RPBE ΔSCF on r2SCAN+rVV10 geometries gives a surface Ru atom (bonded to 2 H and 9 Ru; level with the adsorbate-free surface's top heavy atom) beside reacted Sn(NMe2)4 (split into C6H18N3Sn (on Ru) and C2H7N (with H from the slab, with no bond to the surface)) on Ru(0001) with one fcc-bound H atom per top-layer Ru atom (adsorbed at an areal density of 0.99/nm²) (remark: its lab check passed, but had no case like this; other products may be lower) a core-level Ru 3d5/2 binding energy (from the Fermi level, calibrated to one measured line) of 279.71 eV and a core-level Ru 3d5/2 binding-energy shift (relative to the substrate's own line) of -0.28 eV.

PBEsol on HSE06 geometries gives a substitutional Al impurity at the Hf site complexed with an O-site vacancy in monoclinic HfO2 [P2_1/c, monoclinic] (charge 0, spin 1/2, on the O site with 3 Hf at a mean 2.08 Å, about C1 symmetry, nucleus: Hf with 6 O at 2.03 to 2.22 Å, with the most spin) (remark: hardly checked against measurements for such a metal; the orbital term is left out, and may be large; the isotropic part lacks core polarization) an isotropic ¹⁷⁷Hf hyperfine coupling a of 208 MHz and an axial ¹⁷⁷Hf hyperfine coupling b (A∥ = a + 2b) of 13.7 MHz.

ωB97X-D3(BJ) gives gaseous LaCl2(SMe) (name: dichloro(methanethiolato)lanthanum) a Hirshfeld charge on the La atom of 0.91 e, a least positive Hirshfeld charge on one Cl atom of -0.34 e, a most positive Hirshfeld charge on one Cl atom of -0.33 e and a Hirshfeld charge on the methanethiolato ligand of -0.23 e.

ωB97X-D3(BJ) gives gaseous SnCl2Br2⁺ (doublet, cation of: dibromodichlorotin) a zero-point energy of 0.114 eV, a lowest harmonic wavenumber of 63 cm-1 and a highest harmonic wavenumber of 469 cm-1.

RPBE//r2SCAN+rVV10 predicts that the etch step (*Ge)3GeH + H2O(g) → (*Ge)3Ge(OH) + H2(g) (H2O replacing H) on H-terminated Ge(111) (one H per surface Ge atom) (simulation cell of 1.25 nm²) (remark: not checked against measurements) has an adsorption energy before reaction (negative if bound) of 0.04 eV, a reaction energy (from the separated reactants to the separated products) of 0.10 eV, a reaction energy (from the separated reactants to the adsorbed products, before desorption) of 0.11 eV and a desorption energy of the gaseous product of -0.01 eV.

HISS predicts that interstitial hydrogen in amorphous indium zinc oxide (In:Zn = 5:1) (remark: a learned potential made the glass; not checked against measurements; some of its traps are shallow in r2SCAN, and may ionise in a larger cell) has a standard deviation over sites of the transition level (+1/-1) of 0.22 eV and a standard deviation over sites of the transition level (+1/-1, after any downhill hop at each charge) of 0.20 eV.

r2SCAN + Boltzmann transport with a constant mean free path predicts that hcp Zn [P6_3/mmc, hexagonal] (relaxed using the r2SCAN functional) (remark: not checked against measurements) has a transverse orbital magnetoresistance Δρ/ρ (averaged over three axes, with field times mean free path at 100 T nm) of 1.6 %, a transverse orbital magnetoresistance Δρ/ρ (averaged over three axes, with field times mean free path at 1000 T nm) of 33 %, a longitudinal orbital magnetoresistance Δρ/ρ (averaged over three axes, with field times mean free path at 100 T nm) of 0.38 % and a longitudinal orbital magnetoresistance Δρ/ρ (averaged over three axes, with field times mean free path at 1000 T nm) of 11 %.

HSE06-D3(BJ)//r2SCAN+rVV10 gives the reaction MoO2Cl* + H2 → MoHO2* + HCl on amorphous TiO2 with 4.1 OH per square nanometre, following O-H* + MoO2Cl2 → O-MoO2Cl* + HCl (A = 1.46 nm² per cell) (remark: not checked against measurements; one patch of a glass that a learned potential made; the precursor's own reaction is doubtful) an activation barrier (from the adsorbed state) of 1.36 eV, a transition-state energy (relative to the separated reactants) of 1.29 eV, a reaction energy (from the separated reactants to the adsorbed products) of 0.60 eV, a reaction energy (from the separated reactants to the separated products) of 1.02 eV and a desorption energy of the gaseous product of 0.42 eV.

RPBE ΔSCF on r2SCAN+rVV10 geometries predicts that a Hf atom (bonded to 4 Cl, and to 4 Mo of the surface) of intact adsorbed HfCl4 on pristine Mo(110) (adsorbed at an areal density of 0.89/nm²) (remark: not checked against measurements; less sure for a transition metal in a compound) has a core-level Hf 4f7/2 binding-energy shift (relative to Hf bonded to 4 Cl in gaseous HfCl4, after adding the adsorbate-free surface's work function) of -4.34 eV.

transition-state theory on ωB97M-V//r2SCAN+rVV10 predicts that (cyclopentadienyl)tris(dimethylamido)hafnium adsorbed on a full inhibitor layer of butyltrihydroxysilane (bound by Si(nBu)(OH)3 + H* → SiC4H11O2* + H2O; 2.8 per nm²), less one molecule per cell, on amorphous SiO2 with 4.1 OH per nm² (1.45 nm² cell) (remark: not checked against measurements; a better pose may have been missed; one patch of a glass that a learned potential made; the slab has a lower form; with estimated vibrations) has a Arrhenius activation energy of molecular desorption (250 °C) of 0.83 eV, a log10 of the rate constant of molecular desorption in s⁻¹ (150 °C) of 9.2, a log10 of the rate constant of molecular desorption in s⁻¹ (250 °C) of 11.1 and a log10 of the rate constant of molecular desorption in s⁻¹ (350 °C) of 12.4.

r2SCAN predicts that an H atom (neighbours In at 1.77 Å (which has 4 O), In at 1.86 Å (4 O); nearest O at 2.50 and 2.83 Å; H at 2.21 Å) at an O vacancy holding two H (charge 0; as two H on metals; the missing O was bonded to 3 In; nearest metals In at 2.0 Å, In at 2.2 Å, In at 2.3 Å, Ga at 3.0 Å and Zn at 3.1 Å) in amorphous In-Ga-Zn-O (In:Ga:Zn = 4:2:3) (remark: such values missed their lab check, which had only other elements; a learned potential made the glass) has a quadrupole coupling C_Q of ²H of 0.093 MHz and a field-gradient asymmetry η of 0.07.

r2SCAN predicts that a Ga atom (bonded to 4 O; 3.43 Å from the defect) at an O vacancy (charge 0; the missing O was bonded to 3 Ga; nearest metals Ga at 1.4 Å, Ga at 1.5 Å, Ga at 2.3 Å, Ga at 2.7 Å and Ga at 3.4 Å) in a-InGaO (In:Ga = 1:5) (remark: not checked against measurements; a learned potential made the glass; includes a lasting rearrangement of the glass; with the core hole its sign may differ) has an initial-state Ga 1s binding-energy shift (relative to its element's mean in the defect-free film) of 0.11 eV and an initial-state Ga 1s binding-energy shift (relative to the same atom without the defect) of 0.25 eV.

LAK ΔSCF on r2SCAN geometries gives a metal with a share of the trapped electrons at an O vacancy holding one H (charge -1; with two electrons trapped on metals) in amorphous In-Ga-Zn-O (In:Ga:Zn = 10:1:1) (remark: not checked against measurements; a learned potential made the glass; most sites may ionize in a larger cell; some sites include a lasting rearrangement of the glass; most sites are probably less stable than at charge +1) a scatter (1σ) of the core-level In 3d binding-energy shift (over 11 sites where that is In) of 0.30 eV.

r2SCAN+rVV10 predicts that S-site vacancy in a freestanding two-dimensional GaS monolayer has a most stable charge with Fermi level in mid gap of 0.00 e.

harmonic transition-state theory on r2SCAN+rVV10//rev-vdW-DF2 predicts that the reaction Rh(MeCp)(chd)* → Rh(cyclo[C(CH2)CHCHCHCH])(chd)* + H* on Rh(211) (chd: 1,3-cyclohexadiene) (remark: the same calculation in rev-vdW-DF2 missed its lab check on barriers; a bond is so stretched that an adsorbate may be little more than its pieces; the slab's lower magnetic state isn't used) has a log10 of the backward rate constant in s⁻¹ (300 °C, per site at unit coverages) of -6.5.

PBEsol on r2SCAN+rVV10 geometries gives anatase TiO2 with 4 Y for Ti and 2 O vacancies in 8 formula units (lowest arrangement found, stress-free, space group C2/c, the ideal anatase cell's axes a ≤ b) (remark: this method missed its lab check; the anatase cell is probably only metastable; the anatase cell is partly reconstructed) an optical permittivity along a of 4.20, an optical permittivity along b of 4.17 and an optical permittivity along c of 4.24.

LAK ΔSCF on r2SCAN geometries predicts that a Zn atom (with a share of the trapped electrons; neighbours O at 1.94, 1.97 and 2.19 Å; nearest metal Ga at 2.37 Å; 2.88 Å from the defect) at interstitial H (charge -1; as a hydroxyl; nearest metals Ga at 2.4 Å, Ga at 2.4 Å, Ga at 2.4 Å, Ga at 2.5 Å and Ga at 2.8 Å) in amorphous In-Ga-Zn-O (In:Ga:Zn = 1:4:1) (remark: not checked against measurements; a learned potential made the glass; it may ionize in a larger cell; metals trap two of the electrons, and in HSE06 such forms are almost never as stable as charge +1; without the cell's charged background, about 0.2 eV higher per unit of positive charge) has a core-level Zn 2p binding-energy shift (relative to its element's mean in the defect-free film) of -0.54 eV.

PBEsol on rescaled r2SCAN geometries predicts that a freestanding 0.6-nm-diameter nanowire oriented along the [100] direction of tetragonal Al2Cu [I4/mcm, tetragonal] (12 atoms/cell, cell formula Al8Cu4) (remark: this method missed its lab check on elements' work functions; partly reconstructed from the ideal cut) has a work function of 4.15 eV.

BEEF-vdW on rescaled rev-vdW-DF2 geometries predicts that Zn in place of one Nb atom 2.2 Å below the Nb(110) surface (remark: the same calculation in rev-vdW-DF2 missed its lab check on pure metals) has a substitution energy (Zn taken from solid Zn, Nb returned to solid Nb) of 0.42 eV and a segregation energy (from the like site 4.6 Å deep, negative if this site is favored) of 0.35 eV.

HSE06 gives Pd at a substitutional site complexed with interstitial H in Si (charge 0, spin 1/2, about C1 symmetry, nucleus: Si with 3 Si at 2.33 to 2.37 Å, 1 Pd at 2.41 Å and 1 H at 2.57 Å, with the most spin) (remark: the isotropic part lacks core polarization) a principal ²⁹Si hyperfine value (smallest in size) of -123 MHz, a principal ²⁹Si hyperfine value (middle in size) of -123 MHz and a principal ²⁹Si hyperfine value (largest in size) of -213 MHz.

ωB97M-V/SMD//B3LYP-D4 predicts that the second transition state in the aqueous cleavage of the Hf-O bond of Hf(OH)3-OSi(OH)3 (a cluster model of a silicate of Hf) by HCl (3 further explicit waters, etchant at 1 mol/L, its parts already together, a path on which the metal first binds the new group; at this point: 2 H transfers) has a Hf-O Wiberg bond order (bond to the leaving group) of 0.41, an intrinsic atomic orbital charge on the central Hf of 1.63 e and an intrinsic atomic orbital charge on the leaving O of -0.92 e.

PBE0-D3(BJ)//ωB97X-D3(BJ) predicts that the gas-phase ion-pair formation e⁻ + Si(nPr)(OMe) → Si(OMe)⁺ + nPr⁻ + e⁻ (remark: not checked against measurements) has a thermochemical threshold energy at 0 K of 9.39 eV.

ωB97M(2)//PBE0-D3(BJ) predicts that the gas-phase reaction GaH2F → GaHF + H (remark: not checked against measurements) has a bond dissociation enthalpy at 298 K of 330.3 kJ/mol.

transition-state theory on ωB97M-V//r2SCAN+rVV10 predicts that the reaction Ru(PhEt)(Et-chd·H)* + H2 → RuH(PhEt)* + Et-chd·H2 on amorphous Al2O3 slab with a coverage of 7.2 OH nm⁻², holding the O-Ru(PhEt)(Et-chd·H)* complex from addition of Ru(PhEt)(Et-chd) to O-H* (A = 1.11 nm², P = 10 Pa) (remark: not checked against measurements; a higher saddle may lie on the way; a lower path may exist; its electronic state is in doubt; one patch of a glass that a learned potential made; the slab has a lower form; with estimated vibrations) has a log10 of the rate constant of the reaction from the adsorbed state in s⁻¹ (250 °C) of -4.1.

r2SCAN gives a substitutional Li impurity at the Ga site complexed with interstitial Li in β-Ga2O3 [C2/m, monoclinic] (minimum-energy configuration at every charge state) (remark: not checked against measurements) a lowest principal value of the elastic dipole (positive if it expands the crystal) (charge -1, Fermi level at the valence band top) of 2.0 eV, a middle principal value of the elastic dipole (positive if it expands the crystal) (charge -1, Fermi level at the valence band top) of 6.6 eV and a highest principal value of the elastic dipole (positive if it expands the crystal) (charge -1, Fermi level at the valence band top) of 12.8 eV.

r2SCAN predicts that an O atom (bonded to 3 In and 1 Zn; 3.27 Å from the defect) at interstitial H (charge -1; as H on metal; nearest metals Zn at 1.6 Å, In at 1.8 Å, In at 3.4 Å, In at 3.4 Å and Zn at 3.4 Å) in a-InGaZnO4 cooled at a rate of 3 × 10¹² K/s (remark: such values missed their lab check; a learned potential made the glass; usually not the lowest form at this charge; includes a lasting rearrangement of the glass) has a quadrupole coupling C_Q of ¹⁷O of 2.16 MHz and a field-gradient asymmetry η of 0.32.

HSE06 on r2SCAN+rVV10 geometries gives Ba-doped, O-deficient tetragonal Hf0.5Zr0.5O2 (P42/nmc) with Ba on 6.25% of cation sites and compensating vacancies on 3.12% of O sites (0 GPa, Hf15Zr15Ba2O62 quasirandom supercell, single configuration) (remark: the same calculation in r2SCAN+rVV10 missed its lab check; the tetragonal cell is distorted, and is tetragonal only on average) an energy relative to the polar Pca21 phase of -9.5 meV per formula unit.

HSE06-D3(BJ)//r2SCAN+rVV10 gives the reaction Ru(tmm)(CO)3 → Ru(tmm)(CO)2* + CO (Ru(tmm)(CO)3 = tricarbonyl(trimethylenemethane)ruthenium) at a full inhibitor layer of 3-hexyne (bound by hexyne + H* → C6H11*; 3.0 per nm²), less one molecule per cell, on hydroxylated m-ZrO2(-111) with 4.5 × 10¹⁴ bridging OH/cm² (A = 1.33 nm² per cell) (remark: not checked against measurements; the reference layer relaxed to a lower form) a reaction energy (from the separated reactants to the adsorbed products) of 1.11 eV.

r2SCAN+rVV10 predicts that the reaction N-H* + MoO2(acac)2 → N-MoO2(acac)* + Hacac (MoO2(acac)2 = bis(acetylacetonato)dioxomolybdenum) at a full inhibitor layer of acetylacetone (enol) (bound by Hacac + NH2* → C5H7O2* + NH3; 3.4 per nm²), less one molecule per cell, on amorphous Si3N4 with 4.3 NH2 and 4.3 NH per nm² (1.16 nm² cell) (remark: one patch of a glass that a learned potential made; the slab has a lower form) has a reacting H-O distance at the transition state of 1.12 Å, a reacting Mo-N distance at the transition state of 2.16 Å, a reacting N-H distance at the transition state of 1.45 Å, a reacting Mo-O distance at the transition state (shorter of two) of 2.12 Å and a reacting Mo-O distance at the transition state (longer of two) of 3.41 Å.

r2SCAN+rVV10 predicts that P21/c ZrO2 with 3.12% of the cations replaced by Be, charge-balanced by O vacancies at 1.56% site concentration (film constrained in plane to the (111) net of the polar phase, biaxially strained by +2%, own lowest-energy orientation, alloy modeled by one Zr31BeO63 SQS) has an effective coordination number of Be of 3.0, a mean bond length of Be of 1.562 Å, an effective coordination number of Zr of 6.6, a mean bond length of Zr of 2.140 Å, an effective coordination number of O of 3.2 and a mean bond length of O of 2.108 Å.

PBE0-D3(BJ)/SMD//B3LYP-D4 with no outer waters gives the binding of Cl⁻ to [ZrCl2(H2O)6]²⁺ in water to give [ZrCl3(H2O)4]⁺ and 2 H2O (remark: the same calculation in ωB97M-V/SMD missed its lab check; the method's mean absolute error on like measurements is 8.8 log units) a log10 of the binding constant at 25 °C of 11.7.

r2SCAN gives W substituting for Si at the (011) twin boundary in C54 TiSi2 (one solute atom per 1.13 nm², with a the shortest axis and c the longest) (remark: not checked against measurements) a segregation energy from a substitutional site in bulk TiSi2 (negative if bound) (most stable site) of -0.32 eV.